Simulation summary

| Formula | Space group | System | Functional | Result | measured |
|---|---|---|---|---|---|
| ordered Si$_{0.5}$Ge$_{0.5}$ | R3m, No. 160 | - | AM05 | E$_f$ 0.0 eV atom⁻¹ | - |
| Al5 Co3 | Pm, No. 6 | (001)-plane biaxial strain: -1% | PET-OMat-S (machine-learned potential) | E$_{strain}$ 2.320 meV atom⁻¹; mean in-plane stress (negative in compression) -2.931 GPa | - |
| ordered Cd$_{0.75}$Hg$_{0.25}$Te | P$\bar{4}$3m, No. 215 | (001) biaxial strain, ε$_∥$ = +2%, ε$_⊥$ = 0 | GGA-PBE | calculated min. direct gap 0.273 eV | Cd0.75Hg0.25Te (alloy, F-43m): optical gap 1.03 eV (film, electrodeposited, annealed at 300 C, optical absorption) |
| Ag3 Cu1 Ni2 Sn2 | P$\bar{4}$m2, No. 115 | (001) biaxial strain, ε$_∥$ = +1.6%, ε$_⊥$ = 0 | r²SCAN | near-Fermi-level density of states (DOS, window half-width ≈ 0.2 eV) 0.420 states/eV per atom | - |